Computed values

Within r2SCAN meta-GGA, a fluorine interstitial defect in wurtzite GaN (charge +1, atom: F with 1 N at 1.52 Å and 1 Ga at 1.92 Å, part of the defect) is found to have a ground-state Bader charge of F of -0.55 e. An F atom (in F3S; bonded to S; one of 3 alike) of reacted SF6 (split into F3S (on Ni) and 3 × F (on Si)) on bare NiSi(010), in the setting Pnma, whose b is the shortest axis (coverage 0.89 per nm²) was studied in r2SCAN on r2SCAN+rVV10 geometries (remark: the thin slab distorts; the surface is metastable, as it has a lower form; other products may be lower), where its ground-state Bader charge of F equals -0.65 e, its final-state Bader charge of F, including the core-hole charge equals 0.01 e, its increase in the adsorbate's Bader electron population with the core hole (an overestimate of the charge transfer) equals 0.85 and its difference between the highest and lowest initial-state F 1s shifts of like atoms equals 0.19 eV. A fluorine interstitial defect in TiSi₂ [No. 63] (another low-energy site, F with 1 Si and 2 Ti neighbors, 1.18 Å from the nearest ideal Si lattice position) was studied in r2SCAN meta-GGA, where its F Bader charge equals -0.98 e and its Bader atomic volume of fluorine equals 8.7 Å^3. A surface F atom (bonded to 2 Zn; 0.6 Å below the surface's top heavy atom; one of 4 alike) of fluorinated wurtzite ZnO(10-10), with 11.9 F per nm² was studied in r2SCAN on r2SCAN+rVV10 geometries (remark: the surface is metastable, as it has a lower form), where its ground-state Bader charge of F equals -0.74 e and its final-state Bader charge of F, including the core-hole charge equals -0.01 e. Within r2SCAN on r2SCAN+rVV10 geometries, an F atom (bonded to B, and to Ti of the surface; one of 2 alike) of intact adsorbed BF3 on clean TiN(100) slab (θ = 0.86 nm⁻²) is found to have a ground-state Bader charge of F of -0.84 e, a final-state Bader charge of F, including the core-hole charge of -0.06 e and an increase in the adsorbate's Bader electron population with the core hole (an overestimate of the charge transfer) of 0.26. Within r2SCAN meta-GGA, F migration by the interstitial mechanism in IrAl [Pm-3m] (at the highest saddle for diffusion in three dimensions, F next to 3 Al and 2 Ir) (remark: the real crystal is probably full of vacancies, unlike this ideal one) is found to have a F Bader charge of -0.92 e and a Bader atomic volume of fluorine of 8.0 Å^3. An F atom (in C4F6; bonded to C; F-C 1.37 Å; one of 3 alike) of reacted hexafluorobutadiene (inserted into a surface Ge-Si bond) on hydrogen-passivated Si₀.₅Ge₀.₅(100)-2×1 surface (one H on each dimer atom) (θ = 0.82 nm⁻²) was studied in r2SCAN on r2SCAN+rVV10 geometries (remark: one random arrangement of the alloy; other products may be lower), where its ground-state Bader charge of F equals -0.66 e, its final-state Bader charge of F, including the core-hole charge equals 0.06 e, its increase in the adsorbate's Bader electron population with the core hole (an overestimate of the charge transfer) equals 0.30 and its difference between the highest and lowest initial-state F 1s shifts of like atoms equals 0.19 eV. Within r2SCAN on r2SCAN+rVV10 geometries, an F atom (bonded to Mo; one of 4 alike) of intact adsorbed MoF6 on Ir(111) with one fcc-bound O atom per four top-layer Ir atoms (2×2 periodicity) (θ = 0.98 nm⁻²) (remark: partly dissociated, with a bond stretched by over 18%; a bond of the surface opens) is found to have a ground-state Bader charge of F of -0.55 e, a final-state Bader charge of F, including the core-hole charge of 0.04 e, an increase in the adsorbate's Bader electron population with the core hole (an overestimate of the charge transfer) of 0.67 and a difference between the highest and lowest initial-state F 1s shifts of like atoms of 0.34 eV.